{"formula": "Sn2GeSi", "sg": "P3m1", "xc": "PBEsol", "volume [Å³ per atom]": 27.6}
{"formula": "Hf3ZrMoWN6", "sg": "R3", "case": "neutral V_Zr, supercell of 48 atoms", "xc": "r2SCAN", "density of states within about 0.4 eV of the Fermi level [states/eV per atom]": 0.384}